At the DFT-r2SCAN level, VMo2CrN4 (P3m1) shows a mean atomic volume of 9.2 Å³ per atom.
At the SOGGA level, tetragonal BaNi2P4 shows a mean atomic volume of 16.9 Å³ per atom.
At the r2SCAN+D3(BJ) level, CaMgP2Se6 (R3, #146) shows a mean atomic volume of 25.3 Å³ per atom.
At the DFT (LDA) level, ordered GeTe0.5Se0.5 (P4/mmm, #123) shows a mean atomic volume of 23.0 Å³ per atom.
At the DFT-r2SCAN level, Fr3FeF6 (Fm-3m, #225) shows a mean atomic volume of 22.3 Å³ per atom.
According to N12, ZrTa2AlC4 (P1, #1) has a mean atomic volume of 10.8 Å³ per atom.
According to DFT-PBEsol, Mn3Co2 (C2/m, #12) has a mean atomic volume of 10.1 Å³ per atom.
At the DFT-PBEsol level, Ba2Ca7 (P-31m, #162) shows a mean atomic volume of 44.0 Å³ per atom.